First-principles data

We ran phonons at Γ and the response to a field (r2SCAN) on Ag2ZnO2 [P41212] (temperature: 900, bands: hse06, carriers: electrons, doping: 19) and found that its static dielectric constant used in AMSET is 10.7 and its effective phonon energy for polar optical scattering is 38 meV.